r²SCAN gives In5ScN6 (P31m) (remark: without LO-TO splitting) an ω_max(Γ) of 593 cm^-1.
PET-MAD-S 1.6 (machine-learned potential) predicts that ZrTaAlC (P63mc, hexagonal) has a C44 of 126.6 GPa, a Hill-averaged Poisson ratio of 0.194, a polycrystalline P-wave velocity of 5.764 km/s, a shear sound speed (polycrystalline) of 3.550 km/s and a θD from the mean sound velocity of 466.1 K.